DFT results

formula	space group	system	method	remark	result
a regular Si-O bond near the interface of SiO2 on Si0.75Ge0.25(001) strained to Si	-	0.6 Å into the Si0.75Ge0.25 from interface 1, total charge 0, reaction: Si-O + H2 → Si-H + H-O	RPBE	one path at one site in one model; not checked against measurements	reverse barrier 0.52 eV
gas-phase dissociative electron attachment e⁻ + MoCpH(CO)2 → MoCp(CO)2⁻ + H	-	-	r2SCAN-D4//ωB97X-D3(BJ)	not checked against measurements; a ground state's spin is unsure	thermochemical onset at 0 K 1.03 eV
gas-phase abstraction Cu(iPr-amd) + H → Cu(CH3CH(CH3)NC(CH3)NC(CH3)CH3) + H2	-	iPr-amd: N,N'-diisopropylacetamidinate	ωB97X-D3(BJ)	-	298 K reaction entropy at 1 bar 12.7 J/(mol K); reaction zero-point energy change ΔE<sub>ZPE</sub> -7.2 kJ mol⁻¹
C6* (chain) → CCCC* + C2* on Ru(0001)	-	chain-C6: a chain of bare carbon atoms	optB88-vdW//rev-vdW-DF2	the same calculation in rev-vdW-DF2 missed its lab check	activation energy from the adsorbed reactant 1.36 eV
m-hafnium oxide	-	Sn atom occupying a Hf lattice site, charge -1, spin 1/2, about C1 symmetry, nucleus: O with 3 Hf at 2.09 to 2.21 Å and 1 Sn at 2.36 Å, 2.36 Å from the atom with the most spin	HSE	this charge is never the stable one	p contribution to the site's PAW-sphere spin magnetisation 0.029 electrons
the gas-phase dissociative ionization e⁻ + CF2=CH → CF2C + H⁺ + 2 e⁻	-	parent molecule: 2,2-difluorovinyl radical	B2GP-PLYP-D3(BJ)//ωB97X-D3(BJ)	not checked against measurements	thermochemical onset at 0 K 17.97 eV
reaction TiCpCl2* → TiCpCl* + Cl* on Al-terminated Al3Ti(110)	-	-	r2SCAN+rVV10//rev-vdW-DF2	the same calculation in rev-vdW-DF2 missed its lab check; may include the slab's own magnetism; the top lies below the separated reactants or products	activation energy from the adsorbed reactant 0.32 eV
germanium	-	substitutional Ta dopant, spin-polarized, total moment 1 μB at charge state 0 and 2 μB at charge state -1	HISS	such barriers missed their lab check, and real ones can be far lower	ΔE<sub>b</sub> for electron capture, q = 0 (classical, from potential energy curves along the configuration coordinate) 2.35 eV; Marcus barrier height for electron trapping at the defect with charge 0 2.31 eV; Marcus barrier for valence-band hole capture by the -1 charge state 1.57 eV
gaseous In(iPr)2	-	name: diisopropylindium	ωB97M-V//ωB97X-D3(BJ)	not checked against measurements	vertical ionization potential 6.43 eV; IP_ad 5.58 eV; E(neutral) − E(anion) with both at the neutral equilibrium geometry 0.90 eV; EA_ad 1.37 eV; vertical photodetachment energy of the anion 1.59 eV
amorphous SiOCN network in which 11% of the atoms are hydrogen (simulation cell Si<sub>40</sub>O<sub>40</sub>N<sub>18</sub>C<sub>10</sub>H<sub>14</sub>)	-	reaction Si-N + HCl → Si-Cl + H-N of one molecule with one Si-N bond, lowest identified by screening such bonds	PBE0-D3(BJ) on r2SCAN+rVV10 geometries	barely checked against measurements; the glass is a bond-switching model; probably about 0.2 eV too low, to judge by coupled cluster on molecules; the attacked bond doesn't fully break	ΔE‡ (relative to the separated gas molecule and glass) -0.49 eV
wet-etch step in which aqueous OH⁻ breaks the Ge-Sn bond of the GeSn cluster model Ge(OH)<sub>3</sub>-SnH<sub>3</sub>	-	3 extra explicit H2O, [etchant] = 1 M, associative pathway	ωB97M-V/C-PCM//B3LYP-D4	this method missed its lab check	Gibbs free energy of activation ΔG‡ at 25 °C for the greatest climb from the reactants or any previously reached minimum 56.6 kJ mol⁻¹; base-10 logarithm of the per-bond Eyring rate in s⁻¹ at 25 °C and an etchant concentration of 1 mol L⁻¹ 2.9
gaseous Cr(CO)4	-	name: tetracarbonylchromium	ωB97M-V//ωB97X-D3(BJ)	-	energy change of the anion on relaxation from the neutral geometry -0.17 eV
gas-phase reaction TaHF4 → TaHF3 + F	-	-	a collision-limit estimate on PBE0-D3(BJ)	not checked against measurements	log10 k<sub>∞</sub> (s⁻¹), upper bound, 200 °C -45.3; log10 k<sub>∞</sub> (s⁻¹), upper bound, 300 °C -34.2; log10 k<sub>∞</sub> (s⁻¹), upper bound, 400 °C -26.5
In-Ga-Zn oxide (amorphous, 2:2:1 metal atomic ratio)	-	Ga atom (bonded to 4 O; 2.90 Å from the defect) at interstitial H (charge -1; as a hydroxyl; nearest metals Zn at 2.4 Å, In at 2.7 Å, In at 2.8 Å, Ga at 2.9 Å and In at 3.1 Å)	r²SCAN	not checked against measurements; a learned potential made the glass; metals trap two of the electrons, and in HSE06 such forms are almost never as stable as charge +1; without the cell's charged background, about 0.2 eV higher per unit of positive charge; with the core hole its sign may differ	initial-state chemical shift of the Ga 1s binding energy from its mean in the defect-free film 0.41 eV; change in the atom's initial-state Ga 1s binding energy on introducing the defect -0.04 eV
solid W(iPr-guan)(C3H7N)Cl3 (C3H7N has SMILES CC(C)[N-2])	-	ordered representation of a disordered molecular crystal, in space group P-1, primitive cell containing 2 formula units	rev-vdW-DF2	-	average tungsten–chlorine bond length 2.386 Å; average tungsten–nitrogen bond length 2.004 Å; intermolecular d<sub>min</sub>(Cl···H) 2.68 Å; intermolecular d<sub>min</sub>(C···H) 2.76 Å; shortest intermolecular H···H distance 2.24 Å
hfac ligand loss on Cu(111) (Zn(C<sub>2</sub>H<sub>5</sub>)(hfac)* → Zn(C<sub>2</sub>H<sub>5</sub>)* + hfac*)	-	hfac: hexafluoroacetylacetonate	harmonic transition-state theory on RPBE//rev-vdW-DF2	-	log10 k<sub>b</sub> (s⁻¹ per site, unit coverages) at 300 °C 11.9; log10 of the reaction probability per gas-surface collision at 300 °C -11.4
pentatitanium trisilicide	P6<sub>3</sub>/mcm	antisite Si on the Ti sublattice, Wyckoff multiplicity 6, site symmetry m2m	r²SCAN	-	ΔV<sub>rel</sub>, 144-site supercell -3.4 Å3
gaseous PtCl3	-	name: platinum trichloride	binary-encounter-Bethe (BEB) theory on Hartree-Fock orbitals with an ωB97M-V threshold	not checked against measurements; Hartree-Fock's electronic state may differ from DFT's	ionization rate constant K<sub>iz</sub> for Maxwellian electrons at T<sub>e</sub> = 2 eV 1.7e-16 m³/s; ionization rate constant K<sub>iz</sub> for Maxwellian electrons at T<sub>e</sub> = 3 eV 1.9e-15 m³/s; ionization rate constant K<sub>iz</sub> for Maxwellian electrons at T<sub>e</sub> = 5 eV 1.5e-14 m³/s; ionization rate constant K<sub>iz</sub> for Maxwellian electrons at T<sub>e</sub> = 10 eV 8.6e-14 m³/s
Si-O scission by HF with H<sub>3</sub>PO<sub>4</sub> (aqueous, SiO<sub>2</sub> modeled as the cluster Si(OSiH<sub>3</sub>)<sub>2</sub>(OH)-OSiH<sub>3</sub>)	-	1 M pre-complexed etchant, +3 explicit H2O, associative route	ωB97M-V/SMD//B3LYP-D4	this method missed its lab check; the change with temperature is unreliable	Gibbs free energy of activation ΔG‡ at 80 °C for the greatest climb from the reactants or any previously reached minimum 73.9 kJ mol⁻¹; lg(k/s⁻¹) per bond from Eyring theory at 80 °C and c(preassociated etchant) = 1 mol/L 1.9; Gibbs free energy of activation ΔG‡ at 160 °C for the greatest climb from the reactants or any previously reached minimum 92.1 kJ mol⁻¹; lg(k/s⁻¹) per bond from Eyring theory at 160 °C and c(preassociated etchant) = 1 mol/L 1.8
gas-phase dissociation Si(NMe2)(OH) → Si(OH) + NMe2	-	-	PBE0-D3(BJ)//ωB97X-D3(BJ)	not checked against measurements	bond cleavage energy at 0 K 3.86 eV
α-quartz SiO2	P3221	B on Si's site next to Mg on Si's site, charge -2, spin 1/2, about C1 symmetry, nucleus: Si with 4 O at 1.59 to 1.63 Å, 3.09 Å from the atom with the most spin	DD-PBE0 on HSE06 geometries	-	site spin magnetisation (Voronoi-cell integration) -0.001 electrons
gas-phase reaction WCl2(NH2)4 → WCl(NH2)4 + Cl	-	-	a collision-limit estimate on PBE0-D3(BJ)	not checked against measurements	log10 k<sub>∞</sub> (s⁻¹), upper bound, 200 °C -8.9; log10 k<sub>∞</sub> (s⁻¹), upper bound, 300 °C -4.2; log10 k<sub>∞</sub> (s⁻¹), upper bound, 400 °C -1.0
θ-TaN	P-6m2	-	r²SCAN	not checked against measurements	total EPC strength λ 0.0360; transport electron-phonon coupling constant λ<sub>tr</sub> along a 0.0347; transport electron-phonon coupling constant λ<sub>tr</sub> along c 0.0392; logarithmically averaged phonon energy ħω_log 17.1 meV
gas-phase reaction TaF5(AsH3) → TaF5 + AsH3	-	-	PBE0-D3(BJ)	not checked against measurements	reaction enthalpy for bond cleavage at 298 K 41.3 kJ mol⁻¹; entropy of reaction, ΔS<sub>rxn</sub> (T = 298 K, P = 1 bar) 146 J/(mol K)
gas-phase reaction BH2Me → BH + CH4	-	-	transition-state theory on r2SCAN-D4//PBE0-D3(BJ)	not checked against measurements	log10 of the high-pressure-limit unimolecular rate constant k∞ in s⁻¹ at 200 °C -28.7; log10 of the high-pressure-limit unimolecular rate constant k∞ in s⁻¹ at 300 °C -21.4; log10 of the high-pressure-limit unimolecular rate constant k∞ in s⁻¹ at 400 °C -16.2
gaseous VCl3(SMe)	-	name: trichloro(methanethiolato)vanadium	B2GP-PLYP-D3(BJ)//ωB97X-D3(BJ)	not checked against measurements; spin-contaminated; an electronic state is unsure	vertical photodetachment energy of the anion 4.41 eV
Mn at the symmetric Σ9 (114)[1-10] tilt GB in Mo (bcc)	-	occupying Mo lattice sites, 1.19 solutes per nm²	GGA-PBEsol	the functionals differ on the solute's moment	Mn impurity moment 0.00 μ_B
SiH<sub>3</sub>Br* → SiH<sub>2</sub>Br* + H* on the (210) surface of HfSi	-	-	non-spin-polarized r2SCAN+rVV10//rev-vdW-DF2	the same calculation in rev-vdW-DF2 missed its lab check; these minima needn't be the lowest	forward reaction barrier relative to the local minimum directly before the TS 0.164 eV; transition-state energy relative to the local minimum just after it on the reaction path 0.366 eV
solid Ru(C6H4N)(C5H5) (C6H4N has SMILES [N-]=C=C1C=CC=C1)	-	molecular crystal, space group P212121, 4 formula units per primitive cell, hypothetical packing copied from the Fe analogue	PBE0-D4//rev-vdW-DF2	the same calculation in rev-vdW-DF2 missed its lab check on differences between like compounds	static-lattice sublimation energy 97.0 kJ mol⁻¹; molar enthalpy of sublimation at T = 298 K 91.0 kJ mol⁻¹; D4 contribution to ΔE<sub>sub</sub> (static) 88.7 kJ mol⁻¹
bare Si(001)-2×1	-	band of the antisymmetric deformation of GeH3 bonded to Ge (2 modes per cell) at the reacting site after the step GeH4(g) → GeH3* + H* (at neighbouring atoms of two dimers in one row (bare Ge and bare Ge)), 2.4 nm² per periodic cell	GGA-PBEsol	the product may have lower forms	intensity-weighted harmonic frequency ΣI_iω_i/ΣI_i 841 1/cm
Sn-doped polar orthorhombic (Pca2_1) Hf<sub>0.5</sub>Zr<sub>0.5</sub>O<sub>2</sub> with Sn on 6.25% of the cation sites and uncompensated vacancies on 1.56% of the O sites	-	fully relaxed, one Hf<sub>15</sub>Zr<sub>15</sub>Sn<sub>2</sub>O<sub>63</sub> special quasirandom structure (SQS), single-domain, x_1 along the long axis and x_3 along P, with P referenced to fluorite	DFT-LDA	not checked against measurements	C11 383 GPa; C22 377 GPa; C33 369 GPa; C23 125 GPa; C13 116 GPa; C12 150 GPa
fcc Rh(111) / 4 atomic planes of fcc Al(111) / fcc Rh(111) junction	-	aligned leads, parallel close-packed directions, layers given bottom to top and strained no more than 3.2%	r²SCAN	this method missed its lab check; an idealized interface; it has moments that may be an artifact	W<sub>ad</sub> (Al/upper Rh) 5.09 J/m²